Computed values

Within r2SCAN with HSE06 band edges, a P-site vacancy in monoclinic Sr3Al2P4 [C2/c] (Wyckoff position 8f (0.16, 0.08, 0.58)) is found to have a zero-phonon energy for hole capture at a centre of charge 0 of 1.48 eV, a Franck–Condon shift for hole capture at charge 0 of 0.42 eV, a ⟨ħω⟩ (h⁺ capture, initial q = 0) of 29 meV, a lower bound on the electron–phonon coupling strength (Huang–Rhys S) for hole capture at defect charge 0 of 14.4, a classical hole capture barrier (q = 0) of 0.67 eV and a peak photon energy emitted if hole capture by the 0 charge state is radiative of 1.06 eV.